Calculated properties

Within r²SCAN+U, Ruddlesden-Popper Ca4Mn3O10 is found to have a mh* along a of 4.6 m_0 and a m*h,b of 6.6 m_0.
Ag2O4SiZn (#82) was studied in r2SCAN meta-GGA, where its in-plane (ab) hole effective mass equals 2.5 m_0 and its hole effective mass along c equals 6.4 m_0.
LiV3O8 (P21/m) was studied in r2SCAN meta-GGA, where its m*h,b equals 3.1 m_0, its mh* at 27° from [101] equals 5.2 m_0 and its mh* at 4° from [10−1] equals 8.3 m_0.
Within r2SCAN meta-GGA, BeCdSe2 (#31) is found to have a mh* along a of 0.28 m_0, a hole effective mass along c of 1.6 m_0 and a m*h,b of 13 m_0.
ZnAl2Se2S2 (C2) was studied in r2SCAN meta-GGA, where its mh* along a equals 0.44 m_0, its m*h,b equals 3.9 m_0 and its hole effective mass mh* normal to the (001) plane equals 8.6 m_0.
AgBr6CsSe (#149) was studied in r²SCAN+rVV10, where its in-plane (ab) hole effective mass equals 6.9 m_0 and its hole effective mass along c equals 29 m_0.
Within r²SCAN+rVV10, SiSn4Te6 (#9) is found to have a mh* along a of 0.13 m_0, a hole effective mass mh* normal to the (001) plane of 1.1 m_0 and a m*h,b of 1.3 m_0.
Ag2AlCsF6 (#148) was studied in r2SCAN meta-GGA, where its in-plane (ab) hole effective mass equals 42 m_0 and its hole effective mass along c equals 30 m_0.